DFT results

We ran r²SCAN+D3(BJ) on WSeTe (P-3m1) (-1% biaxial strain in the (0001) plane) and found that its strain normal to the (0001) plane is 0.432 %.

When ordered Zr0.5Ti0.5N (R-3m, rhombohedral) (-0.8% biaxial strain in the (0001) plane) is calculated with DFT-PBEsol, the strain normal to the (0001) plane is 0.690 %.

When BaHfO9Si3 (P-6c2, hexagonal) (+0.8% biaxial strain in the (0001) plane) is calculated with DFT-r2SCAN, the strain normal to the (0001) plane is -0.655 %.

We ran DFT-PBEsol on C3HfNTi3 (R3m, rhombohedral) (-0.5% biaxial strain in the (0001) plane) and found that its strain normal to the (0001) plane is 0.259 %.

When δ3-molybdenum mononitride (-2% biaxial strain in the (0001) plane) is calculated with DFT-PBE, the strain normal to the (0001) plane is 1.224 %.

When Mn3NSn (R-3m, rhombohedral) (+1.6% biaxial strain in the (0001) plane) is calculated with DFT-PBE, the strain normal to the (0001) plane is -0.825 %.

When As2PbSi (R3m, rhombohedral) (-1.5% biaxial strain in the (0001) plane) is calculated with PBE+D3(BJ), the strain normal to the (0001) plane is 0.357 %.

When MAX-phase AlNTi2 (-2.4% biaxial strain in the (0001) plane) is calculated with DFT-PBE, the strain normal to the (0001) plane is 1.469 %.

When Cd2O6SnTi (R3, rhombohedral) (-1% biaxial strain in the (0001) plane) is calculated with DFT-r2SCAN, the strain normal to the (0001) plane is 1.044 %.

We ran r²SCAN+D3(BJ) on Mo3S4Se4W (P3m1, trigonal) (-1% biaxial strain in the (0001) plane) and found that its strain normal to the (0001) plane is 0.409 %.

When hexagonal GePd2 (P-62m, hexagonal) (+1.5% biaxial strain in the (0001) plane) is calculated with DFT-PBEsol, the strain normal to the (0001) plane is -2.922 %.

We ran PBE+D3(BJ) on Ga6In6S2Se9Te (P31m, trigonal) (+2.4% biaxial strain in the (0001) plane) and found that its strain normal to the (0001) plane is -1.373 %.

We ran DFT-PBE on GaInPSb (P3m1, trigonal) (-1.2% biaxial strain in the (0001) plane) and found that its strain normal to the (0001) plane is 0.508 %.

When CaO2Zn (P3m1, trigonal) (-1% biaxial strain in the (0001) plane) is calculated with DFT-PBEsol, the strain normal to the (0001) plane is 0.752 %.

We ran PBE+D3(BJ) on PtS3SeSn (P3m1, trigonal) (-2.4% biaxial strain in the (0001) plane) and found that its strain normal to the (0001) plane is 2.555 %.

We ran PBE+D3(BJ) on ordered GaTe0.75S0.25 (P3m1, trigonal) (-1% biaxial strain in the (0001) plane) and found that its strain normal to the (0001) plane is 0.606 %.